First-principles data

Within DFT-LDA, the Vac_{Ti} (q = 0) defect (next to 4 C and 2 N) in Ti₂CN in #123 (referenced to the elemental phases, 32 atoms per supercell, biaxial ε_∥ = +1% in (001)) (remark: doubtful: it includes the strain energy of another functional's geometry) is found to have a formation energy E_f of 7.3 eV.